Calculated properties

r²SCAN run on Si: silicon with 1 F, 1 Sb and 1 Si added, structure 114e1d finished: E_rel (start = 0) = -0.07 eV